We ran DFT-r2SCAN on cubic As3Y4 in I-43d, No. 220 and found that its B_0 is 70 GPa.

We ran DFT-r2SCAN on half-Heusler NbRuSb and found that its B_0 is 182 GPa.

We ran DFT (LDA) on tetragonal Ge2Ir2Sr in I4/mmm, No. 139 and found that its B_0 is 122 GPa.

We ran DFT-r2SCAN on monoclinic AsSc5Te5 in Cm, No. 8 and found that its B_0 is 56 GPa.

We ran DFT-r2SCAN on tetragonal LiO5Sc4 in I4/m, No. 87 and found that its B_0 is 176 GPa.

We ran DFT-r2SCAN on orthorhombic Ni4Si4Y3 in Immm, No. 71 and found that its B_0 is 128 GPa.

We ran r2SCAN+rVV10 on monoclinic Bi2In4S9 in P21/m, No. 11 and found that its B_0 is 38 GPa.

When monoclinic NaH2AsO4·H2O in P21/m, No. 11 is calculated with r2SCAN+rVV10, the B_0 is 37 GPa.

We ran DFT-r2SCAN on tetragonal Rh8Ti in I4/mmm, No. 139 and found that its B_0 is 265 GPa.

When perovskite CaMoO3 is calculated with DFT-PBEsol, the B_0 is 188 GPa.

When Ti2Ni3Cu3 in Pmm2 is calculated with DFT-r2SCAN, the B_0 is 182 GPa.

When monoclinic Ag3Bi8S13 in C2/m, No. 12 is calculated with r2SCAN+rVV10, the B_0 is 55 GPa.

When Li2SiO3 in Cmc21 is calculated with r2SCAN+rVV10, the B_0 is 86 GPa.

When Ti6ZnSb in P-6m2 is calculated with DFT-PBEsol, the B_0 is 126 GPa.

We ran DFT-r2SCAN on hexagonal Ge3Hf3Zr2 in P63/mcm, No. 193 and found that its B_0 is 136 GPa.

We ran r2SCAN+rVV10 on monoclinic Ba2Ge4Ni5 in C2/m, No. 12 and found that its B_0 is 73 GPa.

When BaSrLuBiO6 in P21 is calculated with DFT-r2SCAN, the B_0 is 132 GPa.

When orthorhombic AlFeZr in Amm2, No. 38 is calculated with DFT-r2SCAN, the B_0 is 123 GPa.

When trigonal Ge2LiNi2Y in P-3m1, No. 164 is calculated with DFT-r2SCAN, the B_0 is 107 GPa.

We ran r2SCAN+rVV10 on monoclinic Cu2SnTe3 in Cc, No. 9 and found that its B_0 is 54 GPa.

We ran DFT-r2SCAN on Ga7BN8 in Cm and found that its B_0 is 209 GPa.

We ran r2SCAN+U+rVV10 on rhombohedral B2CrInO6 in R-3, No. 148 and found that its B_0 is 198 GPa.

When orthorhombic Rh5Si3 in Pbam, No. 55 is calculated with DFT-r2SCAN, the B_0 is 209 GPa.

When Sc11Ir4 in Fm-3m is calculated with DFT-r2SCAN, the B_0 is 107 GPa.